Simulation summary

With DFT-HSE06, we obtain for hexagonal LuCaNaH₆ (space group P-6) (5 GPa) a lowest optical phonon at the zone centre (negative if imaginary) of 65.50 cm⁻¹.
Calculations on orthorhombic ZnTa₂Ti₃ (space group Cmmm) with DFT-PBEsol (remark: doubtful: the cells may differ in a second way, such as a distortion that only some of them made, so their differences needn't come from the stated change) yield a lowest optical phonon at the zone centre (negative if imaginary) of 42.48 cm⁻¹.
With DFT-PBEsol, we obtain for triclinic Ru₃As₇P₅ (space group P1) (uniaxial ε_[010] = +3%, ε⊥ = 0) a lowest optical phonon at the zone centre (negative if imaginary) of 115.4 cm⁻¹.
Calculations on tetragonal Mg₄Rb₂KCsP₄ (space group I4mm) (under biaxial strain of +2% in the (100) plane) with r2SCAN+D3(BJ)-ATM yield a lowest optical phonon at the zone centre (negative if imaginary) of 59.94 cm⁻¹, a mean electronic relative permittivity of 5.527 and a long-wavelength refractive index (mean over directions) of 2.351.
Calculations on rhombohedral GaInN₂ (space group R3m) with GFN1-xTB (tight binding) yield a lowest optical phonon at the zone centre (negative if imaginary) of 52.84 cm⁻¹.
With PET-MAD-S 1.6 (machine-learned potential), we obtain for CSi2Ge2 (space group Cm) a lowest optical phonon at the zone centre (negative if imaginary) of 105.5 cm⁻¹.
Calculations on orthorhombic Zn₂Mg₂STe₃ (space group Pmm2) with DFT-PBEsol yield a lowest optical phonon at the zone centre (negative if imaginary) of 41.02 cm⁻¹.
Calculations on orthorhombic MgCdSSe (space group Pmm2) with SG4 yield a lowest optical phonon at the zone centre (negative if imaginary) of 60.65 cm⁻¹, a mean electronic relative permittivity of 5.487 and a long-wavelength refractive index (mean over directions) of 2.342.
With DFT-r2SCAN, we obtain for TiAu5 (space group Cmmm) (at 10 GPa) a lowest optical phonon at the zone centre (negative if imaginary) of 63.11 cm⁻¹.
Calculations on Ag2HgGeS4 (space group I-42m) (-2% biaxial strain in the (001) plane) with DFT-PBEsol yield a lowest optical phonon at the zone centre (negative if imaginary) of 24.82 cm⁻¹.
Calculations on V5Pd (space group Cmmm) (at 1.5 GPa) with MACE-MPA-0 (machine-learned potential) yield a lowest optical phonon at the zone centre (negative if imaginary) of 111.5 cm⁻¹.
With r2SCAN+D3(BJ)-ATM, we obtain for rhombohedral AuCsCl₆ (space group R-3) a lowest optical phonon at the zone centre (negative if imaginary) of 48.58 cm⁻¹, a mean electronic relative permittivity of 4.204 and a long-wavelength refractive index (mean over directions) of 2.050.
With PET-MAD-S 1.6 (machine-learned potential), we obtain for monoclinic WTa₅ (space group C2/m) a lowest optical phonon at the zone centre (negative if imaginary) of 90.24 cm⁻¹.
With DFT-r2SCAN, we obtain for tetragonal Fr₂AsCl₅ (space group I4mm) a lowest optical phonon at the zone centre (negative if imaginary) of 29.68 cm⁻¹, a mean electronic relative permittivity of 2.776 and a long-wavelength refractive index (mean over directions) of 1.666.
Calculations on Au2MgZnAs2 (space group P-4m2) with GAM (remark: doubtful: it relaxed to a cell whose proportions differ from the given one's by over 8%) yield a lowest optical phonon at the zone centre (negative if imaginary) of -62.49 cm⁻¹.
With DFT-r2SCAN, we obtain for monoclinic ZnCd₂MgSO₃ (space group Pm) a lowest optical phonon at the zone centre (negative if imaginary) of 63.17 cm⁻¹.